Simulation summary

orthorhombic Ta2NbRh [Ama2] was studied in r2SCAN, where its resistivity times mean free path along worst axis equals 17.0 ×10⁻¹⁶ Ω m².